We ran optB88-vdW on a neutral missing Pd atom (site 2 of 3) in Sr2CaPd4Sb3 (P-4m2, tetragonal) (30-atom cell, μi = μi(pure element)) (remark: doubtful: it includes the strain energy of another functional's geometry) and found that its energy of formation is 0.47 eV. We ran PBEsol+SOC on the (110) surface plane of Sc2RuCo (P4/mmm, tetragonal) (film thickness 4.4 Å) and found that its net magnetic moment μ is 0.24 Bohr magnetons per atom. We ran r2SCAN+rVV10 on PtAg3 (Pm-3m) (remark: doubtful) and found that its N(E) within ~0.4 eV of EF is 0.257 states/eV per atom. When Ir2Ni10Cu3Au (Pmmm, orthorhombic) is calculated with DFT (r2SCAN) (remark: doubtful), the net magnetic moment μ is 0.48 Bohr magnetons per atom. When Sc substituting for Ni in NiTa2O6 (P42/mnm) (1 in 4) is calculated with DFT (r2SCAN), the substitutional energy is -5.29 eV. When Co5Ni3Ag2 (P3m1, trigonal) is calculated with DFT (r2SCAN), the N(E) within ~0.4 eV of EF is 0.757 states/eV per atom, the electron spin polarization in an energy window around EF is -64.50 % and the largest on-site spin moment is 1.915 μ_B. We ran hybrid DFT (HSE06) on substitutional F on the O site (next to 3 Zr) in PbZrO3 (P21/c, monoclinic) (on 1 of 24 sublattice sites) and found that its computed widest band gap in the vicinity of the Fermi level is 3.508 eV and its computed energy gap between occupied and unoccupied states is 0.000 eV. When ScU3Co6Ge2 (P3m1, trigonal) is calculated with DFT (PBEsol), the mean atomic volume is 13.9 A^3/atom. When the (11-20) surface plane of Hf3ZrC2N2 (R3m, rhombohedral) (film thickness 8.1 Å) is calculated with HISS (remark: doubtful: it includes the strain energy of another functional's geometry), the γ_surf is 3.57 J/m2. When TiSiO4 (P-421m, tetragonal) is calculated with TM, the electron band mass is 1.95 m_e. We ran DFT (r2SCAN) on substitutional P on the S site in V5S4 (I4/m, tetragonal) (on 1 of 12 sublattice sites) and found that its substitutional energy is 0.41 eV. When the (110) surface of Nb2Ru3In (P4/mmm) (9.0 Å film) is calculated with BEEF-vdW, the N(E) within ~0.2 eV of EF is 0.546 states/eV per atom. We ran DFT (PBEsol) on the (001) surface of TiVGe (I4/mmm) (20.8 Å film) and found that its γ_surf is 1.88 J/m2. We ran hybrid DFT (HSE06) on the (001) surface plane of Sb5Se8 (F-43m, cubic) (film thickness 5.8 Å) (remark: doubtful: it includes the strain energy of another functional's geometry) and found that its γ_surf is 0.07 J/m2. When neutral interstitial As in Ga4AsSb3 (P-4m2, tetragonal) (32-atom cell, μi = μi(pure element)) is calculated with DFT (PBEsol), the energy of formation is 2.36 eV. We ran DFT (LDA) on Pt2AgSe3 (P-3m1) and found that its computed band gap Eg is 0.00 eV. We ran DFT (PBEsol) on Pt2Ni3Cu2Al7 (Amm2, orthorhombic) and found that its crystallographic density Dx is 8.145 g/cm³, its mean distance to the closest neighbouring atom is 2.527 Å, its lattice constant a is 3.084 Å, its b is 4.088 Å, its length of lattice vector c is 28.53 Å and its average distance between Pt and its 8 nearest neighbours is 2.586 Å. We ran DFT (r2SCAN) on the (001) surface plane of NbCuSn (Pnma, orthorhombic) (film thickness 11.8 Å) and found that its work function Φ is 4.16 eV. When a neutral missing Ti atom (next to 10 Si, 2 Ti and 2 W) in Ti3WGeSi7 (P2, monoclinic) (36-site supercell) is calculated with hybrid DFT (HSE06), the N(E) within ~0.4 eV of EF is 0.261 states/eV per atom. When the (001) surface of Pd2Al (Pnma) (3.9 Å film) is calculated with hybrid DFT (HSE06) (remark: doubtful), the work function Φ is 4.50 eV. When substitutional Hf on the Y site in B2 YIn (on 1 of 16 sublattice sites) is calculated with hybrid DFT (HSE06), the N(E) within ~0.4 eV of EF is 0.476 states/eV per atom. We ran hybrid DFT (HSE06) on the (010) surface of La2PtSn2 (C2/m) (7.0 Å film) and found that its work function Φ is 3.51 eV. We ran DFT (LDA) on a neutral missing Zn atom in LaAgZn2 (Fm-3m, cubic) (32-site supercell) and found that its N(E) within ~0.4 eV of EF is 0.510 states/eV per atom. When SrCaNI (P-6m2, hexagonal) is calculated with hybrid DFT (HSE06), the computed widest band gap in the vicinity of the Fermi level is 3.060 eV and the computed energy gap between occupied and unoccupied states is 3.060 eV. We ran DFT (PBEsol) on CsKIn2O2 (P1, triclinic) and found that its mean atomic volume is 25.0 A^3/atom. We ran DFT (r2SCAN) on Ba2AuCuAs2 (P-6m2) and found that its heat of formation is -0.99 eV/atom. When a neutral missing As atom in gasparite-(La) (LaAsO4) (24-site supercell) is calculated with DFT (r2SCAN), the computed energy gap between occupied and unoccupied states is 1.577 eV. We ran hybrid DFT (HSE06) on substitutional S on the C site (next to 4 Si) in GeSi5C2 (P3m1, trigonal) (on 1 of 8 sublattice sites) (remark: doubtful: the cell, or its vacuum, may be too small for this result) and found that its N(E) within ~0.4 eV of EF is 0.071 states/eV per atom. When a neutral B interstitial in TaWSi4 (C2/m) (36-atom cell, from the pure elements) is calculated with PET-OMat-S (machine-learned potential), the energy of formation is 0.92 eV. We ran DFT (r2SCAN) on Hf2CoNiSi2 (R3m) and found that its N(E) within ~0.4 eV of EF is 0.762 states/eV per atom, its electron spin polarization in an energy window around EF is -33.68 % and its largest on-site spin moment is 0.653 μ_B. We ran MS1 on neutral H in an interstitial position in PtAgF6 (R-3, rhombohedral) (32-atom cell, μi = μi(pure element)) (remark: doubtful: it includes the strain energy of another functional's geometry) and found that its energy of formation is -1.28 eV. When a neutral missing S atom (next to 2 Hf and 1 Pt) in HfPt4S4Se6 (C2/m, monoclinic) (30-atom cell, μi = μi(pure element)) is calculated with r2SCAN+D3(BJ)-ATM+SOC (remark: doubtful: it includes the strain energy of another functional's geometry), the energy of formation is 2.51 eV.